First-principles data

With r²SCAN, we obtain for double perovskite Sr2CaIrO6 a sizes of spin moments (with spin-orbit coupling, Ir) of 1.10 μB and a sizes of spin moments (with spin-orbit coupling, O) of 0.15 μB.
With r²SCAN, we obtain for cubic ZnNpF6 (Fm-3m) a sizes of spin moments (with spin-orbit coupling, Np) of 2.45 μB and a net spin moment (with spin-orbit coupling) of 2.87 μB per formula unit.
Calculations on MnNpO4(OH)2 (P-1) with r²SCAN yield a sizes of spin moments (with spin-orbit coupling, Mn) of 3.12 μB, a sizes of spin moments (with spin-orbit coupling, Np) of 0.31 μB and a net spin moment (with spin-orbit coupling) of 3.97 μB per formula unit.
Calculations on Hf3CrAl3Ge2 (P-62m) with r²SCAN yield a sizes of spin moments (with spin-orbit coupling, Cr) of 2.10 μB.
With r²SCAN, we obtain for K2CrTe3O12 (C2/m) a sizes of spin moments (with spin-orbit coupling, Cr) of 1.63 μB.
Calculations on MgMnPt6 (P4/mmm) with r²SCAN yield a sizes of spin moments (with spin-orbit coupling, Mn) of 4.04 μB and a net spin moment (with spin-orbit coupling) of 4.25 μB per formula unit.
With r²SCAN, we obtain for cubic TiTaV4 (F-43m) a sizes of spin moments (with spin-orbit coupling, Ti) of 0.14 μB, a sizes of spin moments (with spin-orbit coupling, V) of 0.16 μB and a net spin moment (with spin-orbit coupling) of 1.15 μB per formula unit.
Calculations on tetragonal U2Pt2In (P4/mbm) with r²SCAN yield a sizes of spin moments (with spin-orbit coupling, U) of 1.97 μB.
With r²SCAN, we obtain for monoclinic LiNiUSe3 (P21/m) a sizes of spin moments (with spin-orbit coupling, Ni) of 0.78 μB, a sizes of spin moments (with spin-orbit coupling, U) of 1.87 μB and a net spin moment (with spin-orbit coupling) of 0.95 μB per formula unit.
With r²SCAN, we obtain for EuPtIn4 (Cmcm) a sizes of spin moments (with spin-orbit coupling, Eu) of 6.80 μB.
Calculations on triclinic Ca2MnTaO6 (P-1) with r2SCAN+U yield a sizes of spin moments (with spin-orbit coupling, Mn) of 3.29 μB.
Calculations on orthorhombic Rb3UO4 (Cmmm) with r2SCAN+U yield a sizes of spin moments (with spin-orbit coupling, U) of 0.77 μB.
With r²SCAN, we obtain for tetragonal Li4PaS5 (I4/m) a sizes of spin moments (with spin-orbit coupling, S) of 0.16 μB and a net spin moment (with spin-orbit coupling) of 0.99 μB per formula unit.
With r²SCAN, we obtain for triclinic SrAuF6 (P-1) a sizes of spin moments (with spin-orbit coupling, Au) of 0.38 μB.
With r²SCAN, we obtain for orthorhombic Cr2Ir3B5 (Imm2) a sizes of spin moments (with spin-orbit coupling, Cr) of 1.31 μB.
Calculations on Ba2CePaS6 (P21/c) with r2SCAN+rVV10 yield a sizes of spin moments (with spin-orbit coupling, Ce) of 0.98 μB and a net spin moment (with spin-orbit coupling) of 0.99 μB per formula unit.
With r²SCAN, we obtain for Gd3AmS6 (P21/m) a sizes of spin moments (with spin-orbit coupling, Gd) of 6.93 μB, a sizes of spin moments (with spin-orbit coupling, Am) of 5.73 μB and a net spin moment (with spin-orbit coupling) of 5.84 μB per formula unit.
With r²SCAN, we obtain for trigonal YAcPuO6 (P-31c) a sizes of spin moments (with spin-orbit coupling, Pu) of 1.83 μB and a net spin moment (with spin-orbit coupling) of 1.79 μB per formula unit.
Calculations on orthorhombic NiPdAu (Cmcm) with r²SCAN yield a sizes of spin moments (with spin-orbit coupling, Ni) of 0.89 μB, a sizes of spin moments (with spin-orbit coupling, Pd) of 0.16 μB and a net spin moment (with spin-orbit coupling) of 0.98 μB per formula unit.
Calculations on orthorhombic Pb2PdUS5 (Cmc21) with r²SCAN yield a sizes of spin moments (with spin-orbit coupling, U) of 1.12 μB.
With r²SCAN, we obtain for Hf3Ti2Zn3 (Immm) a sizes of spin moments (with spin-orbit coupling, Ti) of 0.55 μB and a net spin moment (with spin-orbit coupling) of 1.33 μB per formula unit.
Calculations on monoclinic Y5W2O12 (C2/m) with r2SCAN+U yield a sizes of spin moments (with spin-orbit coupling, W) of 0.18 μB and a net spin moment (with spin-orbit coupling) of 0.98 μB per formula unit.
Calculations on MnRhAu2 (P4/mmm) with r²SCAN yield a sizes of spin moments (with spin-orbit coupling, Mn) of 4.24 μB and a sizes of spin moments (with spin-orbit coupling, Rh) of 0.21 μB.
Calculations on monoclinic K2Pa2UTe6 (C2/m) with r2SCAN+rVV10 yield a sizes of spin moments (with spin-orbit coupling, Pa) of 1.16 μB, a sizes of spin moments (with spin-orbit coupling, U) of 2.57 μB and a net spin moment (with spin-orbit coupling) of 5.73 μB per formula unit.
Calculations on double perovskite Sr2CrSbO6 (I4/m) with r2SCAN+U yield a sizes of spin moments (with spin-orbit coupling, Cr) of 2.43 μB.
With r2SCAN+rVV10, we obtain for Tl3La2PuS6 (C2/m) a sizes of spin moments (with spin-orbit coupling, Pu) of 4.53 μB.
With r²SCAN, we obtain for cubic HfCo4Ir (F-43m) a sizes of spin moments (with spin-orbit coupling, Hf) of 0.26 μB, a sizes of spin moments (with spin-orbit coupling, Co) of 1.87 μB, a sizes of spin moments (with spin-orbit coupling, Ir) of 0.62 μB and a net spin moment (with spin-orbit coupling) of 7.19 μB per formula unit.
With r²SCAN, we obtain for tetragonal VIr3Al2 (P4/mmm) a sizes of spin moments (with spin-orbit coupling, V) of 0.85 μB.
With r2SCAN+rVV10, we obtain for orthorhombic BaCrTe3 (Pbcm) a sizes of spin moments (with spin-orbit coupling, Cr) of 3.41 μB and a net spin moment (with spin-orbit coupling) of 3.26 μB per formula unit.
Calculations on TlAuUTe3 (P21/m) with r2SCAN+rVV10 yield a sizes of spin moments (with spin-orbit coupling, U) of 2.05 μB and a net spin moment (with spin-orbit coupling) of 1.93 μB per formula unit.
Calculations on RaYbSi4N7 (P63mc) with r²SCAN yield a sizes of spin moments (with spin-orbit coupling, Yb) of 0.83 μB.
With r2SCAN+rVV10, we obtain for orthorhombic ordered Na0.5Li0.5PuSe2 (Cmcm) a sizes of spin moments (with spin-orbit coupling, Pu) of 4.63 μB.